nickel tungsten selenide NiWSe4 (space group P2/c), uniaxially strained by -0.75% along [100] | DFT-r2SCAN | volume 19.2 Å³ per atom
In5AlN4P2 (space group P3m1), +2% uniaxial strain along [11-20] | OFR2 | computed band gap 0.00 eV